DFT results

Task: estimate the r2SCAN result for the (100) surface of parascandolaite (potassium magnesium fluoride).
Answer: specific surface energy 0.60 J m-2

Task: estimate the r2SCAN result for the (101) surface of nisbite (nickel diantimonide) (treated as non-magnetic).
Answer: specific surface energy 0.62 J m-2

Task: estimate the r2SCAN result for the (010) surface of IrPtSi3 (space group Pnma).
Answer: specific surface energy 1.55 J m-2

Q: What does r2SCAN+rVV10 give for the (11-2) surface of InCl<sub>3</sub> (indium(III) chloride) (space group C2/m)?
A: The specific surface energy is 0.23 J m-2.

Task: estimate the r2SCAN result for the (10-11) surface of barium palladium germanide (Ba<sub>2</sub>Pd<sub>3</sub>Ge) (space group R-3m) (another cut of the same face).
Answer: specific surface energy 0.48 J m-2

Q: What does r2SCAN+rVV10 give for Ba<sub>3</sub>Si<sub>4</sub>H<sub>2</sub>(0001) surface (space group R-3m)?
A: The specific surface energy is 0.43 J m-2.

Q: What does PBE give for zinc-blende mercury selenide(001) surface (space group F-43m)?
A: The specific surface energy is 0.10 J m-2.

Task: estimate the r2SCAN+rVV10 result for the (011) surface of CsN3 (space group Pnma).
Answer: specific surface energy 0.12 J m-2